r2SCANh run on bismuth indate (space group Pnma) (remark: without LO-TO splitting) finished: highest zone-center phonon = 578 cm-1
r²SCAN run on CdZn2Ge3As2P4 (space group I-42d) finished: formation energy = -0.22 eV/atom
r2SCANh run on chalcopyrite InAlAs2 (space group I-42d) finished: electronic permittivity = 9.28, lowest optical vibration at Γ = 70 cm⁻¹, highest vibration at Γ, with the longitudinal shift = 377 cm⁻¹
r²SCAN run on tantalum nitride (Ta3N) (space group R-3c) finished: density = 15.75 g/cm³, energy above competing phases = 59 meV/atom, states at Fermi level = 0.56 per eV per atom